Calculated properties

Crystal; Space group; Case; Method; Remark; Result
(110) tetragonal AgZn2GaS4 surface; #121; -; band alignment in G0W0 (on r2SCAN's bands); -; "ionization energy (G0W0) 7.15 eV; G0W0 electron affinity of the most stable surface 4.18 eV"
triclinic U3Co2Ni4; #2; -; DFT (r2SCAN); -; mean energy for a set of vacant lattice sites 1.11 eV
olivine-type NaGdGeO4; -; -; DFT (r2SCAN); -; mean atomic volume 14.2 Å³ per atom
orthorhombic Nb7Si8PO32; #42; -; DFT (r2SCAN); the magnetic order is undecided; "largest atom-resolved magnetic moment 0.54 μ_B; saturation magnetization 0.05 T; energetic preference for ferromagnetism over the lowest-lying alternative ordering -2 meV per magnetic atom"
Lu4InN3; P63/mmc; (10-10) surface; DFT (r2SCAN); -; vacuum work function 2.95 eV
Li2Ti4O9; P-3c1; -; DFT (r2SCAN); -; heat of formation -3.15 eV/atom
MnO2; I4/m; (100) surface; DFT (r2SCAN); -; specific surface energy 1.01 J/m²
orthorhombic SrPtIn2; #63; -; r2SCAN+rVV10; -; "shear modulus 31 GPa; Young's modulus 81 GPa"